Formula & Symmetry & Case & Functional & Result \\
\hline
CdSnPAs & I2$_1$2$_1$2$_1$, #24 & biaxially strained by -1% in the (100) plane & PET-OMAD-S (machine-learned potential) & lowest optical phonon at the zone centre (negative if imaginary) 50.97 cm⁻¹ \\
In$_3$GaN$_2$As$_2$ & Cm, #8 & biaxially strained by -0.5% in the (010) plane & GAM & lowest optical phonon at the zone centre (negative if imaginary) 53.21 cm⁻¹ \\
LiO$_2$Cl & C2/c, #15 & - & r2SCAN & lowest optical phonon at the zone centre (negative if imaginary) 103.8 cm⁻¹; mean electronic relative permittivity 2.974; long-wavelength refractive index (mean over directions) 1.724 \\
Be$_2$Zn$_3$Se$_4$Te & R3m, #160 & biaxially strained by -3% in the (11$\bar{2}$0) plane & PBEsol & lowest optical phonon at the zone centre (negative if imaginary) 37.65 cm⁻¹ \\